DFT results

Al2GaInO6 [Cm, No. 8] by PBEsol (remark: doubtful: the cell and its end members may not have kept one structure) → GaAlO3–InAlO3 mixing energy (Cm endmembers as reference) -26.76 meV atom⁻¹